Calculated properties

Q: What does r2SCAN+rVV10 give for a (110)-oriented SrTiO₃/SrZrO₃ perovskite superlattice (alternating 1 and 3 cation planes, zero stress, space group P21) (remark: not checked against measurements)?
A: The effective coordination number (ECoN) of Ti is 5.2, the largest deviation of Ti from its ideal lattice site is 0.18 Å, the average Zr bond length is 2.089 Å, the minimum Zr bond distance d_min is 2.072 Å, the effective coordination number (ECoN) of Zr is 6 and the largest deviation of Zr from its ideal lattice site is 0.06 Å.

Q: What does r2SCAN+rVV10 give for HfO₂:Ti (Pca2₁, Ti on 12.5% of cation sites) (on a (001) polar-phase template at 0% epitaxial strain, in its own energetically favored orientation, one Hf₂₈Ti₄O₆₄ quasirandom configuration)?
A: The Ti effective coordination number is 6.1, the average bond length of Ti is 2.020 Å, the Hf effective coordination number is 6.8, the average bond length of Hf is 2.126 Å, the O effective coordination number is 3.4 and the average bond length of O is 2.109 Å.